W<sub>3</sub>Mo<sub>2</sub> in Fmmm; TPSS; N(E) within ~0.2 eV of E<sub>F</sub> 0.527 states/eV per atom
PbPtAs<sub>2</sub> in R3m, at a pressure of 4 GPa; PBEsol; N(E) within ~0.2 eV of E<sub>F</sub> 0.464 states/eV per atom; mean Fermi velocity ⟨v<sub>F</sub>⟩ 5.926 10⁵ m/s
SnWTe<sub>4</sub> in P-6m2, +1.5% (0001) biaxial strain; r2SCAN+rVV10; N(E) within ~0.2 eV of E<sub>F</sub> 0.351 states/eV per atom
TiW<sub>4</sub>Ru<sub>5</sub> in P4/mmm, +1.6% (001) biaxial strain; PBEsol; N(E) within ~0.2 eV of E<sub>F</sub> 0.852 states/eV per atom; average in-plane stress (σ<sub>xx</sub> + σ<sub>yy</sub>)/2 (tensile > 0) 6.616 GPa
Zr<sub>2</sub>TiNiSi<sub>4</sub> in Pm, uniaxial strain ε = -3% along [010]; WC; N(E) within ~0.2 eV of E<sub>F</sub> 0.536 states/eV per atom
SnSi<sub>2</sub> in Imma, at the lattice parameters of GeSi<sub>2</sub>; PBE+SOC; N(E) within ~0.2 eV of E<sub>F</sub> 0.123 states/eV per atom
ScTiCu<sub>2</sub> in P4/mmm, -3.6% (001) biaxial strain; PBE+D2; N(E) within ~0.2 eV of E<sub>F</sub> 1.303 states/eV per atom; mean Fermi velocity ⟨v<sub>F</sub>⟩ 2.252 10⁵ m/s; maximum spin magnetic moment on a single atom 0.001 μB; energy relative to the unstrained structure 27.02 meV atom⁻¹
Y<sub>2</sub>RhZn in P4/mmm, +3% biaxial (001) strain at constant perpendicular cell length; WC; N(E) within ~0.2 eV of E<sub>F</sub> 0.727 states/eV per atom; energy relative to the unstrained structure 22.29 meV atom⁻¹; average in-plane stress (σ<sub>xx</sub> + σ<sub>yy</sub>)/2 (tensile > 0) 5.332 GPa